Calculated properties

Co₅Cu (space group P6̄m2); EAM (force field); volume 11.2 Å³/atom